Calculations on an adsorbed Au monomer at a type-B step (triangular microfacet) on Pt(111) with r2SCAN+rVV10 (remark: this method missed its lab check on metal adatoms; the slab's magnetism may be an artefact) yield an adsorption energy at the step's foot, from the free atom (negative if bound) of -3.902 eV. Calculations on a single Nb adatom at an A step (with a square microfacet) of Pd(111) with r2SCAN+rVV10 (remark: this method missed its lab check on metal adatoms; the adatom is metastable, as it's lower once it enters or rearranges the surface; the slab's magnetism may be an artefact) yield an adsorption energy at the step's foot, from the free atom (negative if bound) of -7.485 eV. With r2SCAN+rVV10, we obtain for a single Mn adatom at a B step (with a triangular microfacet) of Hf(0001) (remark: this method missed its lab check on metal adatoms; functionals disagree on its spin; the slab's magnetism may be an artefact) an adsorption energy at the step's foot, from the free atom (negative if bound) of -3.629 eV. Calculations on a single In adatom at a densely packed step edge of Ta(110) with RPBE (remark: the same calculation in r2SCAN+rVV10 missed its lab check on metal adatoms) yield an adsorption energy at the step's foot, from the free atom (negative if bound) of -2.973 eV.